B3LYP-D4/C-PCM gives the intermediate in aqueous HO2⁻ oxidation of the Si-Si bond in the Si(OH)3-SiH2SiH3 silicon cluster model (3 further explicit waters, etchant at 1 mol/L, multistep oxidation; at this point: adduct) a silicon–silicon separation along the bond to the leaving group of 2.380 Å.
PBEsol on HSE06 geometries gives aluminum-site silicon adjacent to aluminum-site hafnium in sapphire (aluminium oxide) (charge +1, spin 1/2, about C3 symmetry, nucleus: Al with 6 O at 1.83 to 2.05 Å, 3.37 Å from the atom with the most spin, mean of 3 alike) (remark: this charge is never the stable one; the isotropic part lacks core polarization) an isotropic ²⁷Al HFCC of 5.46 MHz and a ²⁷Al dipolar hyperfine coupling b (A_∥ = a_iso + 2b) of 0.52 MHz.
a mean-field microkinetic model on optB88-vdW//rev-vdW-DF2 (worse than guessing on published processes) gives thermal ALD of ZrAl3 on Al-terminated D023-ZrAl3(110) from Zr(CH3O)(MeCp)2(CH3), then Al(CH3CH(CH2)CH3)3 (doses: 10 Pa for 2 s then 100 Pa for 10 s, with 5 s purges) (remark: this model missed its lab check; the model has no sink for the precursor's carbon, so any that stays limits growth; no growth of ZrAl3, with solid Al2O3 favoured; that may be false, as this functional puts deposition too far uphill; the co-reactant alone keeps depositing its own metal) a net number of Al atoms deposited per unit area per cycle at 100 °C of 0.090 atoms/nm² and a net number of Zr atoms deposited per unit area per cycle at 100 °C of 0.00 atoms/nm².
PBEsol on rescaled r²SCAN geometries gives decohesion between adjacent (101) planes in hafnium dioxide (HfO2) [P2_1/c] (baddeleyite structure, axes a < b < c, β = 100°, cut between atomic planes 1.10 Å apart, with O outermost on both sides) (remark: not checked against measurements) a relaxed W_sep (1×1 cell, total for the two surfaces) of 3.52 J m-2, a sum of the unrelaxed surface energies of the two cleavage faces (γ_1 + γ_2) of 5.19 J m-2 and an ideal cleavage strength (rigid separation, estimated at the opening where the r2SCAN stress peaks) of 36.9 GPa.
ωB97M-V//ωB97X-D3(BJ) predicts that the pre-reaction complex of the gas-phase protolysis Sn(CH3)2(OH)2 + H2O → Sn(CH3)(OH)3 + CH4 (singlet) (remark: not checked against measurements) has a ΔH_298 with respect to the isolated reactants of -33.3 kJ/mol.
DD-PBE0 on HSE06 geometries gives O on As's site next to Se on As's site in zinc-blende GaAs [F-43m] (charge +1, spin 1/2, about Cs symmetry, nucleus: Se with 4 Ga at 2.54 to 2.58 Å, part of the defect, 2.58 Å from the atom with the most spin) (remark: this charge is never the stable one; the isotropic part lacks core polarization) an A_iso(⁷⁷Se) of 87.7 MHz and a uniaxial hyperfine parameter (A∥ − A_iso)/2 of selenium-77 of 21.4 MHz.
HSE06 hybrid DFT gives a regular Si–O bond in the interfacial region of SiO2 on Si(001) (0.7 Å into the amorphous SiO2 from interface 1, total charge 0, reaction: among the atoms of Si-O + HF, a step that breaks F-H and forms Si-F and O-H) (remark: one path at one site in one model; a more direct path may be much lower; not checked against measurements) a back-reaction barrier, E_b,rev of 0.40 eV.
a mean-field microkinetic model on RPBE//rev-vdW-DF2 (worse than guessing on published processes) gives the EBCHDRu/HCOOH thermal ALD process for Ru on Ru(10-15) (doses: 10 Pa for 2 s then 100 Pa for 10 s, with 5 s purges, PhEt: ethylbenzene, chd: 1,3-cyclohexadiene) (remark: this model missed its lab check; every site acts as a step edge in the model; the precursor already loosens a ligand as it lands; the model has no sink for the precursor's carbon, so any that stays limits growth; no growth of Ru; that may be false, as this functional puts deposition too far uphill) a net number of Ru atoms deposited per unit area per cycle at 100 °C of 0.068 atoms/nm².
r2SCAN meta-GGA predicts that an O atom (bonded to 1 In and 2 Ga; 2.58 Å from the defect) at an O vacancy (charge 0; the missing O was bonded to 1 In, 1 Ga and 2 Zn; nearest metals Ga at 1.6 Å, In at 1.6 Å, Zn at 2.7 Å, Zn at 2.9 Å and Ga at 3.1 Å) in amorphous InGaZnO_x (In/Ga/Zn molar ratio 1/1/2) (remark: such values missed their lab check; a learned potential made the glass) has a ¹⁷O quadrupolar coupling constant C_Q of 6.15 MHz and a quadrupole asymmetry parameter η of 0.35.
optB88-vdW//rev-vdW-DF2 predicts that the reaction AlH2(acac)* → AlH(acac)* + H* on Al-terminated Ni2Al3(10-11) (acac: acetylacetonate) (remark: the same calculation in rev-vdW-DF2 missed its lab check; a bond is so stretched that an adsorbate may be little more than its pieces) has an activation energy from the adsorbed reactant of 0.42 eV.
HISS predicts that silicon-site boron in zinc-blende carborundum (net spin 1 μB at charge 0 and 0 μB at charge -1) has a configuration coordinate displacement ΔQ for the 0/-1 transition of 2.07 amu^½ Å and a ΔR_max between charge states 0 and -1 of 0.41 Å.
r2SCAN meta-GGA gives heavily germanium-doped GaP (F-43m, 1.5×10²¹ dopant atoms/cm³ on 6.25% of the phosphorus sites) (periodic array of neutral dopants, at the undoped r2SCAN lattice, no spin-orbit coupling) (remark: the same calculation in HSE06 missed its lab check) a calculated Δ(E_C − E_V) of the pristine host with the same density p of jellium-compensated holes of 0.047 eV, a m*_opt (undoped host + jellium, same hole concentration) of 0.488 m0 and an unscreened plasma frequency ħω_p (undoped host, same hole density, compensating jellium) of 2.09 eV.
HSE06 on r²SCAN geometries predicts that an O atom (bonded to 2 In and 1 Ga; 3.32 Å from the defect) at interstitial H (charge -1; as a hydroxyl; nearest metals Ga at 2.4 Å, Ga at 2.6 Å, Zn at 2.7 Å, Ga at 2.8 Å and In at 3.0 Å) in amorphous InGaZnO_x (In/Ga/Zn molar ratio 1/4/1) (remark: such values missed their lab check; a learned potential made the glass; it may ionize in a larger cell; metals trap two of the electrons, and in HSE06 such forms are almost never as stable as charge +1) has a ¹⁷O quadrupolar coupling constant C_Q of 5.55 MHz.
LAK on r²SCAN geometries gives a Ga atom (bonded to 5 O; 3.84 Å from the defect) at an O vacancy holding one H (charge -1; as H on metal; the missing O was bonded to 2 Ga and 1 Zn; nearest metals Ga at 1.4 Å, Ga at 1.8 Å, Zn at 2.8 Å, Ga at 3.2 Å and Ga at 3.3 Å) in amorphous oxide of Ga and Zn in the atomic ratio 5:1 (remark: such values missed their lab check; a learned potential made the glass; metals trap two of the electrons) a ⁷¹Ga QCC (C_Q) of -10.8 MHz.
r2SCAN meta-GGA predicts that Ti at the Σ9 symmetric tilt boundary with GB plane (221) and tilt axis [1-10] in bcc W (most stable site, one solute atom per 0.90 nm²) has a d_min(Ti-W) at the Ti solute of 2.74 Å, a Ti solute charge from Bader analysis of 1.35 e, a magnetic moment of the Ti solute (Hirshfeld) of 0.00 μ_B and an atomic volume of the Ti solute (Voronoi) of 18.0 Å^3.
PBE0-D4//rev-vdW-DF2 predicts that the sublimation of BeCl2 (framework structure, space group I41/acd, 16 formula units per primitive cell) (remark: the same calculation in rev-vdW-DF2 missed its lab check on differences between like compounds) has a sublimation energy at 0 K without ZPE of 142.0 kJ/mol, a sublimation enthalpy ΔH_sub at 298 K of 139.0 kJ/mol and a static sublimation energy (D4 dispersion term only) of 42.0 kJ/mol.
HISS predicts that an As vacancy near the interface of pseudomorphic Al0.25Ga0.75As on GaAs(001) (7.8 Å into the Al0.25Ga0.75As from interface 2, at a site bonded to 1 Al + 3 Ga) (remark: one site in one model; shallow levels aren't counted) has an energetically favoured charge state with E_F at the top of the GaAs valence band of 3 e and a stable charge state at the CBM of GaAs of -3 e.
DFT-LDA gives GdScO3 perovskite ((111) film at +2% biaxial strain, space group P21/c, pseudocubic axes a ≤ b ≤ c, single domain at 0 K and fixed strain) (remark: not checked against measurements) a cross-plane relative permittivity ε_r from the D–E chord between ±1 MV/cm of 25.7, a field-induced polarization perpendicular to the film at 1 MV/cm of 2.19 μC/cm2 and an ESD (1 MV/cm, field normal to film) of 1.10 J/cm³.
r²SCAN ΔSCF on r²SCAN+rVV10 geometries gives a Zr atom (in C6H16N2Zr; bonded to 2 N, and to 3 O of the surface) of the adsorbed product of the step O-H* + O-Zr(NEtMe)3* → (O)2Zr(NEtMe)2* + HNEtMe (earlier: Zr(NEtMe)4 binds at O-H and loses NEtMe as HNEtMe) on hydroxylated hexagonal La2O3(0001), with 10.0 OH per nm² (coverage 0.83 per nm²) (remark: its lab check passed, but had no case like this; one of several forms of this termination; the surface is metastable, as it has a lower form; its calibration, in a metal, may not carry over; the product may have lower forms; a little less sure, as it converged slowly; less sure for a transition metal in a compound) a Zr 3d5/2 binding energy (referenced to the vacuum level of the adsorbate-free surface, calibrated to one measured line) of 183.70 eV.
r2SCAN meta-GGA predicts that dissolved Cu in TiSi [Pnma] (rich limits set by the pure elements or spontaneous vacancies, ignoring other compounds) (remark: not checked against measurements) has a Ti-rich equilibrium activation enthalpy of interstitial diffusion, with its most stable site as the zero of energy of 5.10 eV and a Si-rich equilibrium activation enthalpy of interstitial diffusion, with its most stable site as the zero of energy of 3.49 eV.
PBE0-D3(BJ)//ωB97X-D3(BJ) gives gas-phase GeH4 activation by RhCl3 through oxidative addition to yield RhH(GeH3)Cl3 (remark: the same calculation in ωB97M-V missed its lab check on transition metals' reaction enthalpies; a ground state's spin is unsure; a species has a lower, rearranged form) a reaction enthalpy ΔH_r (298 K) of -92.0 kJ/mol.
RPBE on r²SCAN geometries predicts that molybdenum-site yttrium in AlMo3 [Pm-3n] (rich limits set by the pure elements or spontaneous vacancies, ignoring other compounds) (remark: not checked against measurements) has a dissolution energy of Y from bulk Y (Mo-rich) of 2.04 eV and a dissolution energy of Y from bulk Y (Al-rich) of 1.73 eV.
r²SCAN on HSE06 geometries predicts that Sb on N's site in wurtzite AlN [P63mc] (charge +3, spin 3/2, about C3v symmetry, nucleus: Al with 4 N at 1.87 to 1.98 Å, 1 Sb at 2.54 Å and 3 Al at 2.55 Å, 2.54 Å from the atom with the most spin) (remark: the ground state is unsure; the isotropic part lacks core polarization) has an isotropic ²⁷Al HFCC of -12.7 MHz and a ²⁷Al dipolar hyperfine coupling b (A_∥ = a_iso + 2b) of 1.01 MHz.
r²SCAN ΔSCF on HSE06+D3(BJ) geometries predicts that an O atom (bonded to 4 Hf at 2.02 to 2.70 Å; 2.3 Å from the defect's centre; 4.7 Å into the amorphous HfO2 from the interface) at an O vacancy (charge 0; 5.1 Å into the amorphous HfO2 from the interface) in a stack of a-HfO2 on monolayer MoS2 (remark: atoms' shifts narrowly missed their lab check; one small model of the interface) has an O 1s XPS peak shift toward higher binding energy from the average position inside the amorphous HfO2 before the defect is introduced of 0.34 eV.
TASK predicts that amorphous Ga-Sn oxide (Ga:Sn = 1:1) (remark: a learned potential made the glass; this method's gaps are too narrow, to judge by measurements; larger cells give narrower gaps) has a calculated E_g (incl. band tails) of 2.48 eV.
RPBE predicts that a lone Mo adatom on two epitaxial Ru monolayers strained to the in-plane lattice of the underlying Pt(111) (remark: the same calculation in r2SCAN+rVV10 missed its lab check on metal adatoms; the added element's arrangement is assumed) has an E_ads (vs. isolated atom, negative = bound) of -4.644 eV.
r²SCAN+rVV10 gives the reaction La-O + H2 → La-H + H-O of one molecule with one La-O bond in non-crystalline La2Si2O7 (at one 2.43 Å bond picked as typical, with the attacked La bonded to 8 O, and the leaving O to 1 Si and 2 La at angles of 108° and 157° to the bond, with the molecule beside it, before it reacts) (remark: a learned potential made the glass) a Bader charge on the attacked La atom of 2.26 e, a Bader charge on the leaving O atom of -1.55 e, a QTAIM charge of the molecule's attacking H atom of -0.07 e and a partial charge (Bader) on the transferred H of 0.06 e.
optB88-vdW//rev-vdW-DF2 gives the bond scission of adsorbed CHCHCHCHCHCH that gives CHCHCHCCHCH* and H* on rhodium (100) (remark: not checked against measurements) a ΔE_rxn (species adsorbed separately) of 0.03 eV.
r2SCAN meta-GGA gives silicon-site antimony in iridium monosilicide (IrSi) [Pnma] (remark: not checked against measurements) a Sb impurity formation energy, referenced to bulk Sb and bulk Si of 1.43 eV.
ωB97M-V/SMD//B3LYP-D4 with no outer waters predicts that the reaction of aqueous MoO(OH)3(H2O) with H3PO4 to form MoO(H2PO4)(OH)2(H2O)2 (ligand, in any protonation state: phosphate) (remark: not checked against measurements, and ωB97M-V/SMD's mean absolute error on binding constants is 9.3 log units) has a log_10 K (25 °C) of 5.1 and a standard Gibbs free energy of reaction at 25 °C of -29.2 kJ/mol.
r²SCAN+rVV10//rev-vdW-DF2 predicts that the reaction Cu(cyclo[CCHCHCHCH])* → Cu* + cyclo[CCHCHCHCH]* on Al/Cu-terminated η2-CuAl(001) (axes b < c < a) (remark: this method puts whole depositions too far uphill) has a ΔE_rxn (species adsorbed separately) of 0.43 eV.
r2SCAN meta-GGA gives a vacant tungsten site adjacent to sulfur-site nitrogen in 2H-tungsten disulphide (2H polytype, at the measured lattice, charge 0, Cs symmetry, local vibrational mode: the highest of 2) an isotopic shift in harmonic frequency on replacing the defect's ¹⁴N with ¹⁵N of -18.2 cm⁻¹ and a vibrational isotope shift Δν in the harmonic approximation with one S lying 1.81 Å from the defect's N changed from ³²S to ³⁴S of -3.3 cm⁻¹.